We ran PBEsol on r²SCAN geometries on one impact of a neutral 14.3 eV Xe atom on clean Pt(111) (incident angle 45° (0° = normal), undeflected path 1.37 Å from one Pt and 0.74 Å from a second, both in the topmost layer, sample at 0 K, frame with the highest force on the projectile) (remark: not checked against measurements; one trajectory, not a mean) and found that its potential energy relative to the slab at rest and the projectile at infinity is 4.54 eV.
We ran PBEsol on r²SCAN geometries on one impact of a neutral 25 eV Ar atom on initially clean buckled-dimer Si(100)-p(2×2) with 10.2 Cl atoms added per nm² (incident along the normal, on a line that passes 1.55 Å from Cl 0.7 Å below the top and 1.81 Å from Cl 1.9 Å below the top, slab at 0 K, at the moment of the greatest force on the projectile) (remark: not checked against measurements; one trajectory, not a mean) and found that its potential energy relative to the slab at rest and the projectile at infinity is 6.46 eV.